Within rev-vdW-DF2, Ta(CH₃)₂Cl* on the N-terminated ε-TaN(101̄1) surface (remark: this method missed its lab check) is found to have a formation energy w.r.t. Ta(s) + CH₄(g) + HCl(g) + H₂(g) of -1.71 eV. Si(N) in AlN (charge 0, spin 1/2, about C1 symmetry, nucleus: Si with 4 Al at 2.22 to 2.27 Å, part of the defect and with the most spin) was studied in DD-PBE0 on HSE06 geometries (remark: the isotropic part lacks core polarization), where its ²⁹Si Fermi contact term equals 3.21 MHz and its axial spin-dipolar term b of the ²⁹Si A-tensor (A∥ = a_iso + 2b) equals -71.8 MHz. Within r²SCAN+rVV10, m-phase ZrO₂ (space group P21/c) with 12.5% Ge on the cation sublattice in a clustered, adjacent-site configuration (stress-free, Zr28Ge4O64 cell) (remark: the monoclinic phase is strongly distorted) is found to have a mean Z* of Ge of 4.51 e, a mean Z* of Zr of 5.28 e and a mean Z* of O of -2.59 e. Within transition-state theory on RPBE//r²SCAN+rVV10, the reaction SiH3* → SiH* + H2(g) (elimination from an adsorbed fragment; the group's H leaves with one of its own H atoms) at two bonded surface atoms (Ge-SiH3 and Ge-H) on otherwise H-covered Si(110) (1.25 nm² cell) (remark: not checked against measurements) is found to have a log10 k (k in s⁻¹) at 400 °C of -1.4, a log10 k (k in s⁻¹) at 600 °C of 2.0, a log10 k (k in s⁻¹) at 800 °C of 4.2 and a log10 k (k in s⁻¹) at 1000 °C of 5.7. Within r²SCAN+rVV10, a surface Si atom (bonded to 3 Si, and to C of the adsorbate; 0.4 Å below the adsorbate-free surface's top heavy atom; one of 2 alike) beside intact adsorbed MgCp2 on bare Si(100), with buckled dimers (p(2×2)) (coverage 0.85 per nm²) (remark: partly dissociated, with a bond stretched by over 18%) is found to have a smallest bond length d(Si–Si) of 2.35 Å, a longest Si-Si bond distance of 2.44 Å and a substrate–adsorbate bond distance d(Si–C) of 2.05 Å. Within rev-vdW-DF2, NbCp(CO)4 adsorbed on Si-terminated NbSi2(10-12) precovered with 15.6 Nb per nm² (2.05 nm² cell) (remark: the surface itself rearranges; it may split as it lands) is found to have a shortest adsorbate-surface Nb-Nb bond length of 2.80 Å, a nearest-neighbour C_ads–Nb_surf distance of 2.09 Å, a nearest-neighbour O_ads–Nb_surf distance of 2.13 Å, a longest niobium-carbon bond length in the adsorbate of 2.44 Å, a maximum C-C bond length within the adsorbate of 1.43 Å and a longest carbon-oxygen bond length in the adsorbate of 1.40 Å. the O-site N dopant in low-density a-InGaZnO₄ (5.53 g/cc) (at an O site originally bonded to Ga at 1.86 Å, Zn at 1.96 Å, In at 2.11 Å, Fermi level at the conduction band minimum, against ½N2 and ½O2) was studied in HSE06 hybrid DFT (remark: a learned potential made the glass; not checked against measurements, and a related check on crystals missed; one site in one model), where its ΔEf (charge +1) equals 5.38 eV and its ΔEf (charge -1) equals 3.63 eV. RP Sr₄Ti₃O₁₀ ((001) film clamped to the lattice of SrMoO3, space group Aea2) was studied in DFT-LDA (remark: not checked against measurements), where its ΔE_strain relative to the unstrained structure equals 120.5 meV per formula unit, its mean in-plane stress (positive for tension) equals 4.7 GPa and its biaxial strain (positive = tensile) equals 1.82 %. interstitial H in a non-crystalline In-Ga-Zn mixed oxide (In:Ga:Zn = 3:1:1 by moles of metal) was studied in HISS (remark: a learned potential made the glass; the activation energy is too high, to judge by measurements), where its inter-sample standard deviation of the long-range activation barrier for migration from the deepest site, charge state +1 equals 0.17 eV. Within r²SCAN+rVV10, a free-standing (001) film of 6 cation layers cut from monoclinic (P21/c) Hf0.5Zr0.5O2 (Hf and Zr in alternate planes, with 1 × (3 O replaced by 2 N) on each face per 27 Å² cell) (remark: not checked against measurements; the k-mesh can miss a band edge) is found to have an ionisation energy on the higher-vacuum-level side of 6.55 eV, an ionization energy of the surface with the lower vacuum level of 6.48 eV, an electron affinity χ on the side with the higher vacuum level of 3.48 eV, an electron affinity (EA) on the lower-vacuum-level side of 3.41 eV and a calculated band gap (counting any surface states) of 3.07 eV. A Ga atom (with a share of the trapped electrons; neighbours O at 1.87, 1.94 and 2.11 Å; nearest metal Zn at 2.39 Å; 1.45 Å from the defect) at an O vacancy (charge 0; the missing O was bonded to 1 Ga and 2 Zn; nearest metals Ga at 1.4 Å, Zn at 1.6 Å, Zn at 2.2 Å, Ga at 3.1 Å and Ga at 3.5 Å) in gallium zinc oxide (amorphous, 1 Ga per 1 Zn) was studied in r2SCAN meta-GGA (remark: not checked against measurements; a learned potential made the glass; with the core hole its sign may differ), where its Ga 1s binding energy shift in the initial-state approximation, relative to the Ga mean in the pristine film equals 0.08 eV and its initial-state Ga 1s core-level binding energy shift relative to the same atom in the defect-free structure equals 0.07 eV. gaseous ZnCpCl (name: chloro(cyclopentadienyl)zinc) was studied in ωB97M-V//ωB97X-D3(BJ), where its change in cation energy upon geometry optimization from the neutral structure (cation rearranges) equals -0.55 eV. Within ωB97X-D3(BJ), gaseous TaF4(NH2) (name: amidotetrafluorotantalum) is found to have a vibrational zero-point energy of 0.949 eV, a harmonic frequency of the softest vibrational mode of 123 1/cm and a highest ν_harm of 3702 1/cm. thermal ALD of Al3Ti on Al-terminated Al3Ti(110) from TiCpCl3, then Al(N(CH3)2)3, then H2 (doses: 10 Pa for 2 s then 100 Pa for 10 s then 100 Pa for 10 s, with 5 s purges) was studied in a mean-field microkinetic model on RPBE//rev-vdW-DF2 (worse than guessing on published processes) (remark: this model missed its lab check; the model has no sink for the precursor's carbon, so any that stays limits growth; the cycles deposit an excess of the co-reactant's metal; the co-reactant alone keeps depositing its own metal), where its net per-cycle Al growth at 400 °C equals 1.9 atoms/nm² and its net per-cycle Ti growth at 400 °C equals 0.00 atoms/nm². Within detailed balance with unit sticking on optB88-vdW//rev-vdW-DF2, O3 adsorbed on Ir(211) (remark: the same calculation in rev-vdW-DF2 missed its lab check on binding energies; a stray imaginary mode, so a lower structure may lie near; some starts fell apart, so it may be short-lived) is found to have a lg(k_des/s⁻¹) at T = 200 °C of -22.7, a lg(k_des/s⁻¹) at T = 300 °C of -16.1 and a lg(k_des/s⁻¹) at T = 400 °C of -11.5. antipolar o-ZrO₂ (Pbca) containing 6.25% Al and 3.12% Ce on a cation basis plus compensating V_O on 1.56% of the O sublattice (stress-free, one quasi-random Zr29Al2CeO63 cell) was studied in r2SCAN meta-GGA (remark: not checked against measurements), where its relative energy with respect to the ferroelectric Pca2_1 phase equals 0.8 meV per formula unit. Within ωB97M-V/SMD//B3LYP-D4, the aqueous cleavage of the Si-Si bond of Si(GeH3)(SiH3)(OH)-SiH3 (a cluster model of SiGe) by water (3 further explicit waters, in pure water, direct path with no adduct) (remark: this method missed its lab check) is found to have a ΔE_elec of the reactant complex vs. separated reactants of -33.7 kJ mol⁻¹, an electronic energy of the first transition state relative to the separated reactants (Si-O forms, Si-Si breaks and H transfer) of 60.5 kJ/mol, a relative electronic energy of the bond-cleaved intermediate with a new group on the central atom (separated reactants as zero) of 54.7 kJ mol⁻¹, a ΔE(TS2, H transfer) relative to separated reactants of 63.5 kJ mol⁻¹ and an E_elec(PC) rel. to isolated reactants of -116.0 kJ mol⁻¹. Within ωB97M-V/SMD//B3LYP-D4, the aqueous cleavage of the Ti-N bond of Ti(OOH)(OH)2-NHTi(OH)3 (a cluster model of titanium nitride in peroxide) by OH⁻ (3 further explicit waters, etchant at 1 mol/L, hydrolysis) (remark: this method missed its lab check; the change with temperature is unreliable; the metal has fewer neighbors than in many solids, so may react far more easily than its film; the metal may hold too few waters; ωB97M-V's barriers on metals are below measured ones; forms with a further bridge, which can be much lower, were left out) is found to have a ΔG‡ at 80 °C (maximum rise in G from the reactants or any prior minimum) of 12.2 kJ mol⁻¹ and a common logarithm of the transition-state theory (TST) rate per bond per second in 1 molar etchant at 80 °C of 11.1. Within scalar-relativistic ωB97M-V, an isolated pair of neutral B and Hg atoms (lowest electronic state found, classical scattering by the repulsive part of the potential, by centre-of-mass energy) (remark: not checked against measurements) is found to have a momentum-transfer cross section at 100 eV of 2.73 Å², a momentum-transfer cross section at 300 eV of 1.60 Å², a momentum-transfer cross section at 1000 eV of 0.773 Å² and a momentum-transfer cross section at 3000 eV of 0.349 Å². Within ωB97M-V//PBE0-D3(BJ), the gas-phase reaction As(OiPr)3 → AsH(OiPr)2 + Me2CO (remark: not checked against measurements) is found to have a ΔH‡_298K for a single step of 205.9 kJ mol⁻¹, a one-step Gibbs energy of the transition state relative to the reactants at 298 K and 1 bar of 209 kJ mol⁻¹, a one-step Gibbs energy of the transition state relative to the reactants at 500 K and 1 bar of 210 kJ mol⁻¹ and a one-step Gibbs energy of the transition state relative to the reactants at 700 K and 1 bar of 210 kJ mol⁻¹. Within r²SCAN+rVV10, Ruddlesden-Popper Sr3Sn2O7 (stress-free, space group Cmc21, the ideal Ruddlesden-Popper cell's axes a ≤ b) (remark: not checked against measurements) is found to have an average polar displacement of Sn along a of 0.004 Å, a polar displacement parallel to b averaged over tin sites of 0.004 Å, a mean polar off-centring of tin along the c axis of 0.000 Å and a polarization estimated from nominal ionic charges of 2.4 μC cm⁻². Within PBEsol (partly with r²SCAN force constants) + T-matrix and Boltzmann transport, C(As) in InAs (charge -1, no free-carrier scattering, 1e20 defects/cm³) (remark: the same calculation in r2SCAN missed its lab check on dopants that give free carriers; the defect's scattering is probably a little low; the host's gap nearly or wholly closes in this functional) is found to have a decrease in the lattice contribution to the thermal conductivity at 300 K of 26 % and an additional thermal resistivity at 300 K of 17 m K/kW. a single Ir adatom on Mo(110), with half a layer of O in threefold hollows (2×1) (including any reaction with the surface) was studied in RPBE (remark: the same calculation in r2SCAN+rVV10 missed its lab check; it reacts with the surface, and a lower structure may well be missing), where its adatom binding energy Eb, free-atom reference (positive = bound) equals 4.99 eV. Within transition-state theory on r²SCAN+rVV10, GeH4 adsorbed on methylated amorphous SiO2 (a model of SiOCH), with 2.8 Si-CH3 and 1.4 OH per nm² (1.45 nm² cell) (remark: not checked against measurements; one patch of a glass that a learned potential made; the slab may have a lower form) is found to have a kB T² d ln k_des/dT for molecular desorption at 250 °C of 0.18 eV, a log₁₀ of the Arrhenius prefactor for desorption of the intact molecule, in s⁻¹, at 250 °C of 13.8, a 150 °C rate constant for desorption as the intact molecule, as log10(k/s⁻¹) of 11.7, a 250 °C rate constant for desorption as the intact molecule, as log10(k/s⁻¹) of 12.1, a 350 °C rate constant for desorption as the intact molecule, as log10(k/s⁻¹) of 12.4 and a 450 °C rate constant for desorption as the intact molecule, as log10(k/s⁻¹) of 12.5.